Q: What does HISS give for substitutional Na on the Hf site (Na_Hf) in m-hafnium dioxide (total spin moment of 0 μB in the -1 charge state and 1 μB in the -2 charge state) (remark: one charge is never the lowest (negative U); from an extrapolated curve; such values missed their lab check)?
A: The lattice relaxation energy in charge state -1, starting from the relaxed structure of charge state -2 is 3.42 eV.

Task: estimate the DD-PBE0 on r²SCAN+rVV10 geometries result for a (111)-stacked superlattice of perovskite-structured SrTiO₃ and SrSnO₃ (fully relaxed C2/m cell, repeat of 3 + 1 cation layers) (remark: not checked against measurements).
Answer: theoretical energy gap 4.08 eV

Task: estimate the HSE06 result for interstitial Mg in HfSiO4 (I41/amd).
Answer: shortest Mg–O separation, defect charge +2 1.90 Å and shortest Mg–O separation, defect charge 0 1.86 Å

Task: estimate the r²SCAN with HSE06 band edges result for Be on Al's site in zinc-blende AlP (F-43m) (remark: this method missed its lab check).
Answer: maximum stable charge state, q_max 0.00 e and lowest thermodynamically stable charge state -1 e

Q: What does scalar-relativistic Hartree-Fock give for a pair of neutral As and Br atoms in vacuum (lowest electronic state found, relative to the separated-atom limit) (remark: not checked against measurements)?
A: The interaction potential at an internuclear distance of 2 Å is -0.241 eV and the interaction potential at an internuclear distance of 2.2 Å is -1.217 eV.

Task: estimate the HSEsol result for the vacancy-vacancy pair (V_O–V_La) in rhombohedral perovskite lanthanum aluminum oxide (lowest-energy configuration for each charge state) (remark: rough, as the host's stress is far from linear; depends on the cell's size; not checked against measurements).
Answer: d(ET − EV)/dp, +1/0 level -18 meV/GPa and rate of change with pressure of EC − ET for the (+1/0) level 7 meV/GPa

Q: What does rev-vdW-DF2 give for HCN adsorbed on Si-terminated tetragonal MoSi2(112) precovered with 16.9 Si per nm² (1.24 nm² cell) (remark: this method missed its lab check on clean surfaces; the surface itself rearranges; the layer rearranges into a lower form than its reference; the layer has a lower arrangement that the search missed)?
A: The binding energy to the surface (negative if bound) is -1.80 eV and the change in adsorption energy relative to the clean surface (positive = weaker binding) is -0.14 eV.

Q: What does PBE0-D3(BJ)//ωB97X-D3(BJ) give for the gas-phase dissociative ionization e⁻ + AlH(NHtBu) → Al(NHtBu)⁺ + H + 2 e⁻ (remark: not checked against measurements)?
A: The Eth (thermochemical, 0 K) is 9.46 eV.

Q: What does DD-PBE0 on r²SCAN geometries give for an extra Sb atom in organosilicate glass (SiCOH) with CH2 as a quarter of its bridges (mean over cells' lowest sites) (remark: not checked against measurements; the glass is a bond-switching model)?
A: The transition level ε(3+/2+) measured from the VBM is 1.20 eV, the transition level ε(2+/+) measured from the VBM is 1.60 eV, the transition level ε(+/0) measured from the VBM is 3.74 eV and the acceptor ionization energy (0/−) is 6.13 eV.

Q: What does ωB97M-V without VV10//ωB97X-D3(BJ) give for gaseous SeMe(SMe) (name: (methanethiolato)(methyl)selenium)?
A: The dipole moment μ is 1.87 D.

Task: estimate the HSE06 on r²SCAN geometries result for an O atom (bonded to 3 Ga; 3.20 Å from the defect) at interstitial H (charge +1; as a hydroxyl; nearest metals Ga at 2.4 Å, Ga at 2.5 Å, In at 2.6 Å, In at 2.9 Å and In at 3.1 Å) in amorphous ternary oxide containing indium and gallium in a mole ratio of 1 to 2 (remark: such values missed their lab check; a learned potential made the glass).
Answer: ¹⁷O QCC (C_Q) 6.48 MHz

Q: What does r²SCAN + one-dimensional multiphonon theory with HSE06 coupling give for the Si-N pair (Si_Ge–N_Ge) in Ge (germanium) (total spin moment of 0 μB in the +1 charge state and 1 μB in the 0 charge state) (remark: one charge would lose its carrier to a band; the carrier changes its orbital on the way; such values missed their lab check badly, and real capture can be far faster)?
A: The direct NMP hole capture cross section, 300 K, charge state 0 is 5.3e-18 cm².

Task: estimate the r²SCAN+rVV10 result for the band of the C-C stretch of CH3 bonded to C (mixed with the N-C stretch of CH3 bonded to N; one mode per cell) at the reacting site before the step O-H* + O-Hf(NEtMe)3* → (O)2Hf(NEtMe)2* + HNEtMe (earlier: Hf(NEtMe)4 binds at O-H and loses NEtMe as HNEtMe) on a-SiO₂ with 4.1 surface OH sites per nm² (cell area 1.5 nm²) (remark: not checked against measurements; one small patch, and a learned potential made the glass).
Answer: infrared intensity I⊥ (per cell, field perpendicular to the surface plane) 2.6 km/mol

Task: estimate the r²SCAN + T-matrix and Boltzmann transport result for substitutional Sc on the C site (Sc_C) in 3C-carborundum (charge state +3, Sc relaxed off-center, resembling an interstitial–vacancy pair, free-carrier scattering neglected) (remark: this method missed its lab check on dopants that give free carriers; the defect's scattering is probably a little low; rough, as it's largely extrapolated to long waves; rough, as an atom is too loosely held to be harmonic).
Answer: phonon thermal conductivity at 300 K and a defect density of 1 × 10²¹ cm⁻³ 33.5 W/m·K

Q: What does PBE0-D3(BJ)//ωB97X-D3(BJ) give for gaseous TeO (name: tellurium monoxide) (remark: the singlet is spin-contaminated, so the true gap is probably about twice this)?
A: The Eel(S = 0) − Eel(S = 1) is 0.28 eV.

Task: estimate the HSE06 result for neodymium-doped wurtzite GaN (25% of cation sites) (0 GPa, Ga₃₆Nd₁₂N₄₈ quasirandom supercell, single configuration) (remark: not checked against measurements).
Answer: static relative permittivity εr normal to c at constant strain 11.99 and static relative permittivity εr along c at constant strain 14.35